formula, symmetry, functional, theoretical band gap [eV]
LiBiOTe, P3m1, HSE06, 1.21